Task: estimate the r2SCAN result for Ni at the Fe position in CrFeB4 (P-6m2, #187) (1 in every 4 substituted).
Answer: average DOS within approximately ±0.4 eV of the Fermi level 0.418 states/eV per atom

Task: estimate the PBE result for the neutral Ta vacancy in TaNb2VC3 (R3m, #160) (28 atoms per supercell).
Answer: average DOS within approximately ±0.4 eV of the Fermi level 0.522 states/eV per atom

Task: estimate the PBEsol result for the neutral Mg vacancy in MgAg2Cd (Fm-3m, #225) (32 atoms per supercell).
Answer: average DOS within approximately ±0.4 eV of the Fermi level 0.289 states/eV per atom

Task: estimate the PBE result for MnP-type palladium monogermanide (Pnma, #62).
Answer: average DOS within approximately ±0.4 eV of the Fermi level 0.279 states/eV per atom

Task: estimate the PBEsol result for SrZn2Sb2 (P-3m1, #164).
Answer: average DOS within approximately ±0.4 eV of the Fermi level 0.064 states/eV per atom

Task: estimate the GFN1-xTB (tight binding) result for P at the Ge position in CGeSi6 (P3m1, #156) (1 in every 4 substituted).
Answer: average DOS within approximately ±0.4 eV of the Fermi level 0.180 states/eV per atom

Task: estimate the PBEsol result for CoCu5 (P-3m1).
Answer: average DOS within approximately ±0.4 eV of the Fermi level 0.534 states/eV per atom, degree of spin polarisation around EF -40.41 % and maximum local spin moment 1.607 Bohr magnetons

Q: What does PBEsol give for C at the N position (next to 4 Cr and 2 Ti) in ZrTi3Cr2N6 (P2/m, #10) (with 16.7% carbon)?
A: The average DOS within approximately ±0.4 eV of the Fermi level is 0.469 states/eV per atom, the degree of spin polarisation around EF is 11.49 %, the net magnetic moment of the simulation cell (spin only) is 3.723 Bohr magnetons and the maximum local spin moment is 1.964 Bohr magnetons.

Task: estimate the PBEsol result for the neutral La vacancy in LaRh3B2 (P6/mmm, #191) (36 atoms per supercell).
Answer: average DOS within approximately ±0.4 eV of the Fermi level 0.412 states/eV per atom

Task: estimate the LDA result for a neutral Se-on-Te antisite in PtSeTe (P3m1) (27-atom cell).
Answer: average DOS within approximately ±0.4 eV of the Fermi level 0.334 states/eV per atom

Q: What does PBEsol give for HfTaSi4 (F222, #22)?
A: The average DOS within approximately ±0.4 eV of the Fermi level is 0.244 states/eV per atom.

Task: estimate the revPBE+SOC result for Pt5AgCu3Al3 (P2/m).
Answer: average DOS within approximately ±0.4 eV of the Fermi level 0.224 states/eV per atom

Task: estimate the r2SCAN result for Zn substituting for In in AgInTe2 (R-3m) (1 in 7).
Answer: average DOS within approximately ±0.4 eV of the Fermi level 0.454 states/eV per atom

Q: What does PBEsol give for NbMo3CN3 (P3m1, #156)?
A: The average DOS within approximately ±0.4 eV of the Fermi level is 0.370 states/eV per atom.

Q: What does rSCAN give for a neutral Al-on-Sb antisite in InAlPSb (R3m) (28-atom cell)?
A: The average DOS within approximately ±0.4 eV of the Fermi level is 0.295 states/eV per atom.

Task: estimate the PBEsol result for P at the N position (next to 1 Hf and 5 Zr) in HfZrN2 (P4/nmm, #129) (1 in every 16 substituted).
Answer: average DOS within approximately ±0.4 eV of the Fermi level 0.315 states/eV per atom

Task: estimate the optB86b-vdW result for TaNb3S4Se4 (P3m1, #156) (remark: doubtful).
Answer: average DOS within approximately ±0.4 eV of the Fermi level 0.692 states/eV per atom

Q: What does PBEsol give for In at the Ag position in La2AuAgSb4 (P-4m2, #115) (1 in every 4 substituted) (remark: doubtful)?
A: The average DOS within approximately ±0.4 eV of the Fermi level is 0.247 states/eV per atom.

Q: What does GFN1-xTB (tight binding) give for Zr at the Ti position (site 2 of 2) in LiTi3S6 (P-3m1, #164) (1 in every 9 substituted) (remark: doubtful: it relaxed to a cell whose proportions differ from the given one's by over 8%)?
A: The average DOS within approximately ±0.4 eV of the Fermi level is 0.786 states/eV per atom.

Task: estimate the PBEsol result for InGa3Al2As2Sb4 (C2, #5).
Answer: average DOS within approximately ±0.4 eV of the Fermi level 0.373 states/eV per atom

Q: What does rVV10 give for V substituting for Nb (next to 4 S and 2 Se) in NbWSSe3 (Pmm2) (1 in 4)?
A: The average DOS within approximately ±0.4 eV of the Fermi level is 0.449 states/eV per atom.

Q: What does WC give for TaSi2C3 (P3m1, #156)?
A: The average DOS within approximately ±0.4 eV of the Fermi level is 0.211 states/eV per atom.

Q: What does PBEsol give for NbW (Pm-3m)?
A: The average DOS within approximately ±0.4 eV of the Fermi level is 0.684 states/eV per atom, the polarization-averaged intraband plasma energy is 8.119 eV and the orientationally averaged ρλ figure of merit is 6.824 10⁻¹⁶ Ω m².

Q: What does PBEsol give for ZrTiN2 (P4/mmm, #123) (biaxially strained by +1.5% in the (001) plane)?
A: The average DOS within approximately ±0.4 eV of the Fermi level is 0.416 states/eV per atom.